First-principles data

1. CuSe6Br2 in P-1: r²SCAN+rVV10 formation energy per atom -0.13 eV atom⁻¹